crystal	system	theory	remark	energy of the transition state relative to the gas-phase reactant [eV]
CH3OH(ads) → CH2OH(ads) + H(ads) on Mo(110) at a F precoverage of 10.7 nm⁻²	1.12 nm² cell	optB88-vdW//rev-vdW-DF2	the same calculation in rev-vdW-DF2 missed its lab check on clean surfaces' barriers; the layer has a lower arrangement that the search missed; the barrier may be too high, as the path starts above the reactants' lowest state; counts from the reactant's rearranged layer; the top may be too high, as its layer is in a higher form than the reactant's; any barrier to entering the layer is left out	0.18
reaction Ru(EtCp)(dmpd)* → Ru(cyclo[C(CHCH3)CHCHCHCH])(dmpd)* + H* on Ru(0001) precovered with 5.0 O per nm²	1.59 nm² cell, dmpd: 2,4-dimethylpentadienyl	optB88-vdW//rev-vdW-DF2	the same calculation in rev-vdW-DF2 missed its lab check on clean surfaces' barriers; the barrier may be too high, as the path starts above the reactants' lowest state; any barrier to entering the layer is left out	-0.75
the reaction SiH3N(C(CH3)(NCH3))(CH3)* → SiH2N(C(CH3)(NCH3))(CH3)* + H* on Rh(111)	-	r²SCAN+rVV10//rev-vdW-DF2	the same calculation in rev-vdW-DF2 missed its lab check; it probably has a faster way to split; only an estimate, as no saddle converged; the slab's lower magnetic state isn't used; a reactant or product has no intact minimum	-0.67